| compound | space group | case | functional | vacuum work function [eV] |
|---|---|---|---|---|
| CaLaO4 | Cm | (010) surface, 8.0 Å film | AM05 | 4.12 |
| Ag5Ba3 | - | (110) film, ca. 9 Å thick, outermost barium exchanged for lanthanum | mTASK | 2.20 |
| Rh2B | Pnnm | (001) surface, 4.7 Å film | HISS+SOC | 4.99 |
| CoNi2Al4 | R-3m | (0001) surface, 6.5 Å film | r²SCAN+rVV10 | 4.63 |